First-principles data

With hybrid DFT (HSE06), we obtain for the point defect P_{Al} in corundum (Al2O3) (net magnetization 1 μB (q = +1), 0 μB (q = 0)) (remark: one charge is never the lowest (negative U)) a configuration-coordinate difference ΔQ between the q = +1 and q = 0 equilibrium geometries of 1.64 amu^½ Å and a maximum atomic displacement between charge states +1 and 0 of 0.14 Å. With rev-vdW-DF2, we obtain for the reaction TiCl4* + SiCl3* → TiCl3* + SiCl4* on Si-terminated TiSi(210) (axes b < c < a) a transition-state Ti–Cl bond length for the bond being broken of 2.81 Å, a Cl–Si distance in the transition state, forming bond of 2.18 Å, a transition-state imaginary-mode wavenumber with immobile slab atoms, sign dropped of 99 cm-1, a net atomic Bader charges summed over the adsorbate in the transition state of -0.77 e and a ZPE(TS) − ZPE(reactant state) of 0.01 eV. With LAK on r2SCAN geometries, we obtain for an O atom (bonded to 2 Ga and 1 Zn; 2.75 Å from the defect) at an O vacancy holding two H (charge 0; as two H on metals; the missing O was bonded to 2 In and 2 Ga; nearest metals Ga at 1.8 Å, In at 2.1 Å, Ga at 2.4 Å, In at 2.5 Å and In at 3.6 Å) in amorphous InGaZnO4 quenched at 270 K/ps (remark: such values missed their lab check; a learned potential made the glass) a ¹⁷O quadrupolar coupling constant C_Q of -4.02 MHz. With ωB97M-V//ωB97X-D3(BJ), we obtain for the gas-phase dissociation RuS2⁻ → RuS⁻ + S (remark: not checked against measurements; unsure, as CCSD(T) disagrees; a ground state's spin is unsure) a dissociation energy at 0 K of 4.45 eV. With r2SCAN + spin-orbit coupling, we obtain for Heusler LiAg2In (r2SCAN-relaxed structure) a ρ₀λ product (constant mean free path approximation) of 9.54 ×10⁻¹⁶ Ω m². With CCSD(T)//ωB97X-D3(BJ), we obtain for the gas-phase dissociative ionization e⁻ + EtCHO → C2H5 + HCO⁺ + 2 e⁻ (parent molecule: propanal) a thermodynamic threshold (T = 0 K) of 11.65 eV. With r2SCAN on r2SCAN+rVV10 geometries, we obtain for the reaction Si-O + HBr → Si-Br + H-O of one molecule with one Si-O bond in organosilicate glass (SiCOH) with CH2 as a quarter of its bridges (modelled as Si32C16O48H32) (at one 1.64 Å bond picked for a low transition state, with the attacked Si bonded to 3 O and 1 C, and the leaving O to 2 Si at an angle of 135° to the bond) (remark: the same calculation in r2SCAN+rVV10 missed its lab check on reaction energies; the glass is a bond-switching model) a reaction energy ΔE referenced to the isolated molecule and the bare glass, negative if favorable of 0.64 eV. Calculations on gaseous BCl2(NEt2)⁻ (doublet, anion of: dichloro(diethylamino)borane) with ωB97X-D3(BJ) (remark: the ion is at best metastable) yield a Hirshfeld charge of the boron atom of -0.10 e, a minimum Hirshfeld charge on a single Cl atom of -0.29 e, a Hirshfeld charge of the most positive chlorine atom of -0.27 e, a Hirshfeld charge on the NEt2 ligand of -0.34 e, a Hirshfeld ρs(B) of 0.60 and a minimum Hirshfeld atomic spin population ρs(Cl) of 0.10. With r2SCAN + T-matrix and Boltzmann transport, we obtain for the point defect Hf_{Be} in wurtzite BeO (1×10²⁰ cm⁻³ of defects in the +2 charge state, neglecting phonon-carrier scattering) (remark: this method missed its lab check on dopants that give free carriers; the defect's scattering is probably a little low; rough, as an atom is too loosely held to be harmonic) a mean phonon relaxation rate due to defect scattering at 3 THz of 1300 ns⁻¹, a mean phonon relaxation rate due to defect scattering at 4 THz of 150 ns⁻¹, a mean phonon relaxation rate due to defect scattering at 6 THz of 83 ns⁻¹, a mean phonon relaxation rate due to defect scattering at 8 THz of 95 ns⁻¹, a mean phonon relaxation rate due to defect scattering at 12 THz of 120 ns⁻¹ and a mean phonon relaxation rate due to defect scattering at 16 THz of 160 ns⁻¹. With B2GP-PLYP-D3(BJ)//ωB97X-D3(BJ), we obtain for the gas-phase dipolar dissociation e⁻ + ZrF4(NH3) → ZrF4⁻ + NH3⁺ + e⁻ (remark: not checked against measurements) a thermodynamic threshold (T = 0 K) of 10.49 eV. With DFT (r2SCAN), we obtain for a Ga atom (bonded to 4 O at 1.80 to 1.91 Å) in amorphous Ga-Zn oxide (Ga:Zn = 2:1) (defect-free, quenched sample 2) (remark: such values missed their lab check; a learned potential made the glass) a quadrupole interaction constant C_Q of the ⁷¹Ga nucleus of -15.3 MHz and a quadrupolar asymmetry parameter ηQ of 0.45. With RPBE on r2SCAN geometries, we obtain for one impact of a neutral 6.8 eV Xe atom on bare Pt(111) (incident at 45° from the normal, on a line that passes 1.71 Å from Pt at the top and 0.47 Å from Pt at the top, slab at 0 K, at the moment of the greatest force on the projectile) (remark: not checked against measurements; one trajectory, not a mean) a potential energy change ΔE_pot from the resting slab and far-off projectile of 2.91 eV. With rev-vdW-DF2, we obtain for the band of the O-H stretch of OH bonded to Hf (one mode per cell) at the reacting site before the step O-H* + SiMe3Cl → O-SiMe3* + HCl on hydroxylated monoclinic HfO2(-111), with 2.3 terminal OH and 2.3 bridging OH per nm² (1.3 nm² cell) (remark: such values missed their lab check in r2SCAN+rVV10) an ω_harm of 3684 cm-1. Calculations on the gas-phase reaction Ni(dmap)2 → Ni(dmap) + dmap (dmap: 1-dimethylamino-2-propoxide) with CCSD(T)//PBE0-D3(BJ) (remark: not checked against measurements; a ground state's spin is unsure; the program warned about an electronic state) yield a molar reaction enthalpy at 298 K of 487.8 kJ/mol. With binary-encounter-Bethe (BEB) theory on Hartree-Fock orbitals with an ωB97M-V threshold, we obtain for gaseous Ru(EtCp)Et(CO) (name: carbonyl(ethyl)(ethylcyclopentadienyl)ruthenium) (remark: not checked against measurements; Hartree-Fock's electronic state may differ from DFT's) a total EI cross section (50 eV) of 27.1 Å², a total EI cross section (70 eV) of 29.0 Å², a total EI cross section (100 eV) of 28.5 Å², a total EI cross section (200 eV) of 23.0 Å², a total EI cross section (500 eV) of 13.7 Å² and a total EI cross section (1000 eV) of 8.33 Å². With r2SCAN+rVV10, we obtain for the removal of one surface atom as SiF3(g) on H-capped Si0.5Ge0.5(100)-(2×1) (one H per dimer atom) after uptake of 3.3 HF per nm² (A = 1.23 nm² per surface cell) (remark: not checked against measurements; a rebuilt layer, which a real surface needn't reach; an upper bound; one random arrangement of the alloy) an energy cost of removal at the easiest site found, with any ligands abstracted from the surface of 3.08 eV. Calculations on vacancy-mediated migration of Si in HfN (Fm-3m) (occupying the Hf lattice site, associated with a missing Hf atom) with DFT (r2SCAN) (remark: this method missed its lab check) yield an activation energy of diffusion at a fixed vacancy concentration of 3.59 eV. With DFT (PBEsol), we obtain for the band of the umbrella of SiH3 bonded to Si (one mode per cell) at the reacting site after the step SiH2(g) + H* → SiH3* (at a surface Si atom at a step's edge; with very narrow terraces) on H-passivated 4H-SiC(000-1) with single-bilayer steps (A_cell = 2.6 nm²) (remark: the product may have lower forms) an ω_harm of 831 cm-1. Calculations on NH3 on mono-F-terminated Si(100)-(2×1), both dimer atoms carrying one F each (non-dissociative adsorption, θ = 0.85 nm⁻²) with RPA+rSE@PBEsol//r2SCAN+rVV10 (remark: not checked against measurements) yield an energy of adsorption, negative when adsorption is favorable of -0.58 eV. Calculations on the reaction P=O + H2O → P(OH)-OH of one molecule with one P=O bond in B- and P-doped silica glass with B:P:Si = 3:2:14 (simulated as Si28B6P4O75) (at one 1.46 Å bond picked for a low product, with the attacked P bonded to 4 O, and the double bond's O to 1 P, with the molecule beside it, before it reacts) with r2SCAN+rVV10 (remark: the glass is a bond-switching model; other bonds change too) yield a net charge on the attacked P by Bader partitioning of 3.79 e, a Bader charge of the double-bond O of -1.48 e, a Bader charge on the O atom of the molecule of -1.37 e and a QTAIM charge of the transferred H atom of 0.68 e. Calculations on the reaction Ru(acac)2(CO)2(g) + 6 HCOOH(g) → Ru(s) + 18 CO(g) + 13 H2(g) (acac: acetylacetonate) with rev-vdW-DF2 (remark: this method missed its lab check, putting depositions too far uphill) yield an electronic contribution to the reaction energy of 23.31 eV, a free energy of reaction, ΔGr, at 200 °C and a partial pressure of 1 bar for each gas of 3.57 eV, a free energy of reaction, ΔGr, at 300 °C and a partial pressure of 1 bar for each gas of 0.21 eV and a free energy of reaction, ΔGr, at 400 °C and a partial pressure of 1 bar for each gas of -3.15 eV. Calculations on CF on a clean germanium (100) surface, p(2×2) reconstruction with asymmetric (buckled) dimers (non-dissociative adsorption, θ = 0.78 nm⁻²) with RPBE-D3//r2SCAN+rVV10 (remark: the same calculation in r2SCAN+rVV10 missed its lab check; at best metastable, as a reacted form is lower in r2SCAN+rVV10) yield an energy of adsorption, negative when adsorption is favorable of -2.27 eV. With harmonic transition-state theory on rev-vdW-DF2, we obtain for the reaction Al(CH3)2(Cp)* → Al(CH3)(Cp)* + CH3* on Al-terminated RuAl(100) (remark: this method missed its lab check on barriers) a log10 kf(200 °C) in s⁻¹ of 5.1, a log10 kf(300 °C) in s⁻¹ of 6.5, a log10 kf(400 °C) in s⁻¹ of 7.5, a log10(k_rev/s⁻¹) at 300 °C, per site at unit coverages of 6.9 and a log10 of the fraction of gas-phase collisions with the surface that lead to reaction at 300 °C of 0.0. Calculations on the reaction Si-CH3 + H2O → Si-OH + CH4 of one molecule with one Si-CH3 bond in amorphous carbon-doped silicon oxide (SiCOH) with a methyl/Si molar ratio of one third (represented by Si30C10O55H30) (at one 1.83 Å bond picked as typical, with the attacked Si bonded to O at 1.61, O at 1.62, O at 1.64 and C at 1.83 Å, and the leaving C to 3 H and 1 Si at angles of 110°, 111° and 112° to the bond) with rev-vdW-DF2 on r2SCAN+rVV10 geometries (remark: not checked against measurements; the glass is a bond-switching model) yield an encounter complex energy relative to the infinitely separated molecule and glass of -0.25 eV.